Computed values

Compound & Symmetry & Case & Method & Result & expt. \\
\hline
trigonal GaHgAsTe & P3m1 & (11-20) slab & r²SCAN & surface energy 0.1 J/m² & - \\
triclinic TiNiSiO5 & P1 & - & r2SCAN+U & density 4.29 g/cm³; energy above competing phases 37 meV/atom & - \\
rhombohedral Sc2Te3 & R-3c & - & r²SCAN & density 5.14 g/cm³; energy above competing phases 36 meV/atom; cohesive energy 4.38 eV/atom & Sc2Te3 (phase not stated): density = 5.29 g/cm³, cohesive energy = 4.38 eV per atom (heats of formation) \\
SrIn2RuO6 & Pnma & - & r²SCAN & largest atomic moment 1.17 μB; magnetisation 0.00 T; lead of parallel spins over the best other order -2 meV per magnetic atom & - \\